DFT results

According to r²SCAN, the (11-20) face of Ti3TaIn2C2 [P3m1] (4.7 Å film) has an E_surf of 2.3 J/m².